We ran revTPSS on B2 AlRu (remark: doubtful) and found that its average Fermi velocity is 5.623 10⁵ m/s.
We ran RPBE on CrPS4 (C2/m) (-2.25% biaxial strain in the (001) plane, other dimensions held) and found that its magnetic moment is 0.50 Bohr magnetons per atom.